Computed values

Task: estimate the PET-MAD-S 1.6 (machine-learned potential) result for Ti4ZrC2Se (P-6m2).
Answer: modulus of rigidity (Hill average) 49.72 GPa, VRH Young's modulus 132.0 GPa, single-crystal elastic constant C11 209.0 GPa, single-crystal elastic constant C12 112.9 GPa, single-crystal elastic constant C13 66.14 GPa and single-crystal elastic constant C33 242.1 GPa

Task: estimate the TASK result for monoclinic C14H24Pb2 (C2/m, no. 12).
Answer: calculated minimum direct band gap 5.186 eV